Calculated properties

TiMnO4 in P2/c, (001) surface plane, 4.9 Å thin film / r²SCAN+rVV10 (remark: not the ground state) / ionization potential 6.99 eV